First-principles data

Q: What does HSE give for Mo2TiHfN4 (010) (space group C2/m, no. 12) (7.2 Å thin film)?
A: The mean density of states in a window of roughly ±0.2 eV centred on E_F is 0.313 states/eV per atom.

Q: What does SCAN+rVV10 give for Al2In3N4As (11-20) (space group R3m, no. 160) (7.0 Å thin film)?
A: The calculated E_g is 0.5 eV.

Task: estimate the HSE result for ordered La2S0.5Se2.5 (100) (space group Immm, no. 71) (8.6 Å thin film) (remark: doubtful: it includes the strain energy of another functional's geometry).
Answer: E_surf 0.7 J/m^2

Q: What does rev-vdW-DF2 give for a two-dimensional structure of Sn2HfS6 (space group C2/m, no. 12) (layer number N = 1)?
A: The calculated smallest valence-to-conduction band gap at the same k-point is 1.455 eV.